Task: estimate the r2SCAN result for Re<sub>2</sub>CoSn<sub>3</sub> in Cmmm.
Answer: mean atomic volume 19.2 Å^3/atom